r2SCAN predicts that HfTa₃C₄ (C2/m) (+2% biaxial strain parallel to (100)) has a mean atomic volume of 11.7 Å^3/atom.
PET-MAD-S 1.6 (machine-learned potential) predicts that ordered Hf₀.₅Zr₀.₅N (P6̄m2) (+1.5% biaxial strain parallel to (0001)) has a mean atomic volume of 12.1 Å^3/atom.